(001) Ba2Si surface (Pnma), 19.9 Å thick film by WC → E_vac − E_VBM 2.01 eV